DFT results

[LDA] CN (Pnnm) (remark: doubtful: it includes the strain energy of another functional's geometry): formation energy from the elements = 0.01 eV/atom
[r2SCAN+SOC] HfPdCu (I4mm) (remark: doubtful: it includes the strain energy of another functional's geometry): formation energy from the elements = -0.55 eV/atom
[PBEsol+D3(BJ)] BaSrCaLaTe4 (P2/m) (remark: doubtful: it includes the strain energy of another functional's geometry): formation energy from the elements = -1.63 eV/atom
[r2SCAN+SOC] Sc₃Ta₂NbC₆ (C2/m) (remark: doubtful: it includes the strain energy of another functional's geometry): formation energy from the elements = -0.87 eV/atom